At the ωB97X-D3(BJ) level, gaseous MnCp(CO)2(N2)⁻ (doublet, in loosely held pieces, anion of: dicarbonyl(cyclopentadienyl)(dinitrogen)manganese) shows a Hirshfeld charge q(Mn) of -0.03 e and a Hirshfeld spin density on Mn of 1.31.